With r²SCAN+rVV10, we obtain for Ca₃Te₂Se (space group No. 71) a single-axis rms displacement u_rms (Ca, 298 K) of 0.106 Å, a single-axis rms displacement u_rms (Te, 298 K) of 0.095 Å and a single-axis rms displacement u_rms (Se, 298 K) of 0.099 Å.
With HSE06+SOC, we obtain for CaCdSn (space group No. 189) an a-axis electrical conductivity per relaxation time σ/τ of the undoped material at 300 K of 30 ×10¹⁸ per Ω m s, an a-axis electrical conductivity per relaxation time σ/τ of the undoped material at 600 K of 32 ×10¹⁸ per Ω m s, an a-axis electrical conductivity per relaxation time σ/τ of the undoped material at 900 K of 37 ×10¹⁸ per Ω m s, a c-axis electrical conductivity per relaxation time σ/τ of the undoped material at 300 K of 24 ×10¹⁸ per Ω m s, a c-axis electrical conductivity per relaxation time σ/τ of the undoped material at 600 K of 27 ×10¹⁸ per Ω m s and a c-axis electrical conductivity per relaxation time σ/τ of the undoped material at 900 K of 33 ×10¹⁸ per Ω m s.
With HSE06+SOC, we obtain for electrons in MgZn₇O₈ (space group No. 8) a S (900 K, doping 1e+18 cm⁻³) of -469 μV/K, a S (900 K, doping 1e+19 cm⁻³) of -275 μV/K and a S (900 K, doping 1e+20 cm⁻³) of -109 μV/K.
Calculations on A-site-ordered perovskite AgCu₃V₄O₁₂ with r2SCAN yield a d_NN(V–O) of 1.91 Å, a d_NN(Cu–O) of 1.96 Å and a d_NN(Ag–O) of 2.60 Å.